Compound; Case; Method; Remark; Result
bare monoclinic-phase HfO2 (-111) substrate; "surface Hf atom (bonded to 6 O, and to F of the adsorbate; 1.3 Å below the adsorbate-free surface's top heavy atom; one of 4 alike) beside the adsorbed product of the step WF6 → WF5* + F*, adsorbed at a surface density of 0.76 × 10¹⁴ per cm²"; PBEsol ΔSCF on r²SCAN+rVV10 geometries; "its lab check passed, but had no case like this; the product may have lower forms; less sure for a transition metal in a compound"; Hf 4f7/2 binding energy shift relative to the substrate peak 0.17 eV
(0001) surface of β-Si3N4 with NH2 and NH coverages of 6.0 and 6.0 nm⁻²; "Hf atom (in a molecule with no bond to the surface; bonded to 4 N) of intact adsorbed Hf(NMe2)4, adsorbed at a surface density of 0.67 × 10¹⁴ per cm²"; HSE06 ΔSCF on r²SCAN+rVV10 geometries; "not checked against measurements; less sure for a transition metal in a compound"; Hf 4f7/2 BE shift vs. Hf coordinated by 4 N in a free TDMAH molecule -0.59 eV